First-principles data

Crystal & Symmetry & System & Theory & Result & expt. \\
\hline
K$_2$MnV$_2$O$_7$ & P$\bar{4}$2$_1$m, no. 113 & - & r²SCAN+U & density 2.82 g/cm³; energy above competing phases -13 meV/atom & - \\
ScRu$_2$Si$_2$ & Pbcm, no. 57 & - & r²SCAN & density 6.89 g/cm³; cohesive energy 6.05 eV/atom; states at Fermi level 0.11 per eV per atom & - \\
Ba(OH)F·H2O & Pm & - & r²SCAN+rVV10 & density 4.56 g/cm³; cohesive energy 4.30 eV/atom & - \\
HgAl$_2$Te$_4$ & C2/m, no. 12 & - & r²SCAN+rVV10 & density 5.65 g/cm³; energy above competing phases 48 meV/atom; cohesive energy 3.01 eV/atom & HgAl2Te4 (phase not stated): density = 5.81 g/cm³ (structure assignment uncertain) \\
KLuS$_2$ & P6$_3$/mmc, no. 194 & - & r²SCAN & density 4.61 g/cm³; energy above competing phases 45 meV/atom; cohesive energy 4.87 eV/atom & - \\
ThUSb$_2$S$_2$ & P4/nmm, no. 129 & - & r²SCAN & density 8.58 g/cm³; cohesive energy 5.17 eV/atom; states at Fermi level 0.28 per eV per atom & - \\
rhombohedral perovskite LaAlO$_3$ & - & - & r²SCAN & density 6.51 g/cm³; cohesive energy 6.83 eV/atom & density = 6.51 g/cm³ (pseudocubic perovskite, single crystal, 298 K) \\
YNiSb & F-43m & - & r²SCAN & density 7.05 g/cm³; energy above competing phases -57 meV/atom; cohesive energy 4.76 eV/atom & - \\
MgCrO4 & F-43m & no spin & PBE & density 1.62 g/cm³; cohesive energy 5.15 eV/atom & - \\
Cs3PdBi & Cmcm & - & r²SCAN+rVV10 & density 5.24 g/cm³; energy above competing phases 118 meV/atom; cohesive energy 2.18 eV/atom & - \\
LaRhAgSn$_2$ & P4/nmm, no. 129 & - & r²SCAN & density 8.41 g/cm³; cohesive energy 4.43 eV/atom; states at Fermi level 0.459 per eV per atom & - \\
ZnCuNaF₆ & R3̄, #148 & - & r²SCAN & density 4.03 g/cm³; energy above competing phases 17 meV/atom; cohesive energy 3.58 eV/atom & - \\
TiTa2Os4RhB2 & P4/mbm & - & PBE & density 16.13 g/cm³; cohesive energy 7.86 eV/atom; states at Fermi level 0.23 per eV per atom & - \\
KFeF4 & I41/a & - & r²SCAN+U & density 3.01 g/cm³; energy above competing phases 78 meV/atom & - \\
NSe$_2$Cl$_3$ & P2$_1$/c, no. 14 & - & r²SCAN+D4 & density 3.04 g/cm³; energy above competing phases 263 meV/atom & - \\
Be4Cr3O13 & P-43m & - & r²SCAN+U & density 1.67 g/cm³; energy above competing phases 140 meV/atom & - \\